Calculated properties

At the r²SCAN level, CaAg6Sn2 (P4/mmm) shows a bulk resistivity times mean free path along the axis where the product is largest of 18.1 ×10⁻¹⁶ Ω m².

According to r²SCAN, CoIr2Al3 (P4/mmm) has a bulk resistivity times mean free path along the axis where the product is largest of 42.4 ×10⁻¹⁶ Ω m².

At the r²SCAN level, Sc3ZrRu4 (R-3m) shows a bulk resistivity times mean free path along the axis where the product is largest of 9.15 ×10⁻¹⁶ Ω m².

At the r²SCAN level, FeIr5 (Amm2) shows a bulk resistivity times mean free path along the axis where the product is largest of 14.5 ×10⁻¹⁶ Ω m² and a current spin polarization of -1 %.

According to r²SCAN, LaFe6Ga6 (Immm) has a bulk resistivity times mean free path along the axis where the product is largest of 19.7 ×10⁻¹⁶ Ω m² and a current spin polarization of 45 %.

At the r²SCAN level, ScMgIr2Ga2 (P-3m1) shows a bulk resistivity times mean free path along the axis where the product is largest of 32.1 ×10⁻¹⁶ Ω m².

At the r²SCAN level, Au2Al (Pnnm) shows a bulk resistivity times mean free path along the axis where the product is largest of 19.9 ×10⁻¹⁶ Ω m².

According to r²SCAN, Sr2PdZn4Ge3 (P-4m2) has a bulk resistivity times mean free path along the axis where the product is largest of 38.4 ×10⁻¹⁶ Ω m².